crystal & system & theory & remark & result \\
\hline
bare tetragonal SrTiO3(001), TiO2-ended & ordered monolayer of the sulfonic acid C4H10O3S (R-SO3H → RSO3* + H*, R = butyl, H* on a surface anion), 4.95 molecules per nm², 3 per cell & optB88-vdW on rev-vdW-DF2 geometries & this kind of calculation missed its lab check; such changes were mostly too negative & change in work function on coating (the step in the vacuum level, with no band bending) -0.18 eV \\
reaction Ru(chd)(CO)3(g) + O3(g) → Ru(s) + C6H6(g) + 3 CO2(g) + H2(g) & chd: 1,3-cyclohexadiene & optB88-vdW//rev-vdW-DF2 & this method missed its lab check, putting depositions too far uphill & electronic reaction energy -8.32 eV; reaction free energy with each gas at 1 bar (200 °C) -10.17 eV; reaction free energy with each gas at 1 bar (300 °C) -10.53 eV; reaction free energy with each gas at 1 bar (400 °C) -10.87 eV \\